Simulation summary

Q: What does r²SCAN+rVV10 give for the (-111) surface of monoclinic HfO2, bare at first, then loaded with 10.7 HBr per nm² (1.31 nm² cell) (remark: a rebuilt layer, which a real surface needn't reach)?
A: The mean Bader charge before the modification (surface O bonded to 1 H of the added atoms) is -1.39 e, the mean Bader charge after the modification (surface O bonded to 1 H of the added atoms) is -1.36 e, the mean length of the intact back bonds to Hf before the modification (surface O bonded to 1 H of the added atoms) is 2.196 Å and the mean length of the intact back bonds to Hf after the modification (surface O bonded to 1 H of the added atoms) is 2.244 Å.

Task: estimate the r²SCAN+rVV10//rev-vdW-DF2 result for *CH3NCH2 → *CH3NCH + *H over Cu(111) (remark: the same calculation in rev-vdW-DF2 missed its lab check).
Answer: activation barrier from the adsorbed reactant 0.98 eV and energy of the transition state relative to the gas-phase reactant -0.01 eV

Q: What does CCSD(T)//PBE0-D3(BJ) give for the gas-phase reaction AlH2(NEt2) → AlH3 + EtN=CHMe (remark: not checked against measurements)?
A: The reaction enthalpy at 298 K is 167.5 kJ/mol.

Q: What does ωB97M-V//ωB97X-D3(BJ) give for the gas-phase proton-transfer reaction SnCl4 + HI → SnCl3I + HCl?
A: The reaction enthalpy at 298 K is -21.2 kJ/mol, the Gibbs energy of reaction at 100 °C and 1 bar is -24.1 kJ/mol, the Gibbs energy of reaction at 200 °C and 1 bar is -24.6 kJ/mol, the Gibbs energy of reaction at 300 °C and 1 bar is -25.1 kJ/mol and the Gibbs energy of reaction at 400 °C and 1 bar is -25.5 kJ/mol.

Task: estimate the LC-ωPBE-D3(BJ)/SMD//B3LYP-D4 result for the aqueous cleavage of the Si-C bond of SiF3-CH3 (a cluster model of a low-k organosilicate) by HF (6 further explicit waters, etchant at 1 mol/L, associative path) (remark: this method missed its lab check).
Answer: Gibbs energy barrier at 25 °C (largest rise from the reactants or any minimum reached first) 150.1 kJ/mol and log10 of the Eyring rate per bond in s⁻¹ (25 °C, 1 mol/L of etchant) -13.5

Q: What does harmonic transition-state theory on rev-vdW-DF2 give for ligand dissociation on Al/Ir-terminated IrAl(110) (*Ir(cyclo[CCHCHCHCH])(CO)2 → *Ir(CO)2 + *cyclo[CCHCHCHCH]) (remark: this method missed its lab check on barriers)?
A: The log10 of the forward rate constant in s⁻¹ (200 °C) is 2.8, the log10 of the forward rate constant in s⁻¹ (300 °C) is 4.6, the log10 of the forward rate constant in s⁻¹ (400 °C) is 5.9 and the log10 of the backward rate constant in s⁻¹ (300 °C, per site at unit coverages) is 8.5.

Q: What does ωB97M-V//ωB97X-D3(BJ) give for the gas-phase dissociation InMe3(CO)⁻ → InMe2(CO) + CH3⁻ (remark: not checked against measurements)?
A: The dissociation energy at 0 K is 3.12 eV.

Task: estimate the PBEsol ΔSCF on r²SCAN+rVV10 geometries result for a C atom (bonded to 3 H and C; one of 3 alike) of intact adsorbed AlEt3 on InGaZnO4 (amorphous, 6.9 surface OH per nm²) (coverage 0.86 per nm²) (remark: not checked against measurements; one small patch, and a learned potential made the glass; the surface is metastable, as it has a lower form; at best metastable, as a reacted form is lower).
Answer: core-level C 1s binding-energy shift (relative to C bonded to 3 H and C in gaseous AlEt3) -1.36 eV

Task: estimate the transition-state theory on HSE06-D3(BJ)//r²SCAN+rVV10 result for the reaction O-H* + Hf(OiPr)4 → O-Hf(OiPr)3* + iPrOH (Hf(OiPr)4 = tetraisopropoxohafnium) on (0001) surface of β-Si3N4 with 6.0 OH and 6.0 NH groups per square nanometre (1.50 nm² cell, gas at 10 Pa) (remark: r2SCAN+rVV10 missed its lab check on sticking probabilities; the slab has a lower form).
Answer: Arrhenius activation energy of the reaction from the adsorbed state (250 °C) 0.33 eV, log10 of the rate constant of the reaction from the adsorbed state in s⁻¹ (250 °C) 9.6, log10 of the reverse rate constant in s⁻¹ (250 °C) 10.3 and log10 of the reaction probability per collision (250 °C) 0.0

Q: What does rev-vdW-DF2 give for an ordered monolayer of the alkyne C14H26 (R-C≡CH → RCC* + ½ H2, R = dodecyl) on bare Co(0001) (4.76 molecules per nm², 1 per cell)?
A: The number of gauche bonds in the tails is 0 per cell, the mean number of bonds to the surface is 6 per molecule and the mean bond length from the molecule's C to the surface's Co is 2.00 Å.

Task: estimate the HSE06 hybrid DFT result for Zn_Ga in β-Ga2O3 (charge +1, spin 1, on the Ga site with 4 O at a mean 1.84 Å, about Cs symmetry, nucleus: Ga with 4 O at 1.81 to 1.91 Å, 1.91 Å from the atom with the most spin, mean of 2 alike).
Answer: quadrupole coupling eQVzz/h of ⁶⁹Ga 30.8 MHz, field-gradient asymmetry η 0.67, net spin on the atom (in its Voronoi cell) -0.006 electrons, net s spin on the atom (in its PAW sphere) -0.004 electrons, net p spin on the atom (in its PAW sphere) -0.008 electrons and net d spin on the atom (in its PAW sphere) 0.003 electrons

Task: estimate the DFT (PBEsol) result for NbCoSi (space group Pnma) (r2SCAN structure, axes b < a < c).
Answer: ballistic conductance per area (across the (111) plane) 0.173 ×10¹⁵ S/m²

Q: What does r²SCAN+rVV10 with PBEsol's Born charges and ε∞ give for rutile TiO2 with 2 Sc for Ti and 2 interstitial Li in 8 formula units (lowest arrangement found, stress-free, space group C2, the ideal rutile cell's axes a ≤ b, single domain at 0 K and fixed strain) (remark: this method missed its lab check; the cell is polar, so this may be a frozen ferroelectric's response; undoped rutile TiO2 comes out much too soft)?
A: The mean static permittivity is 53.0, the static permittivity along a is 40.2, the static permittivity along b is 47.5 and the static permittivity along c is 71.2.

Q: What does r²SCAN on r²SCAN+rVV10 geometries give for a surface Zr atom (bonded to 6 O, and to N of the adsorbate; 1.5 Å below the adsorbate-free surface's top heavy atom; one of 2 alike) beside the adsorbed product of the step O-H* + Zr(NEtMe)4 → O-Zr(NEtMe)3* + HNEtMe on hydroxylated (-111) surface of monoclinic ZrO2 with 4.5 bridging OH groups per nm² (coverage 0.75 per nm²) (remark: the product may have lower forms)?
A: The Bader charge of Zr (ground state) is 2.64 e, the Bader charge of Zr (with the core hole, counting its charge) is 2.66 e and the range of the initial-state Zr 3d5/2 shifts over the like atoms (highest less lowest) is 0.20 eV.

Q: What does r²SCAN with HSE06 band edges give for Gd on In's site in bixbyite In2O3 (space group Ia-3) (on the 24d site with 6 O neighbours at a mean 2.19 Å) (remark: a further charge may be stable)?
A: The only stable charge is 0.00 e.

Q: What does r²SCAN+rVV10 give for a single Ru adatom on one layer of pseudomorphic Au on Ru(0001) (remark: the added element's arrangement is assumed)?
A: The distance to the nearest Au atom (at its lowest site) is 2.65 Å, the height above the clean surface's outermost atom (at its lowest site) is 2.14 Å, the Bader charge (at its lowest site) is 0.43 e and the magnitude of its Hirshfeld spin moment (at its lowest site) is 2.84 μB.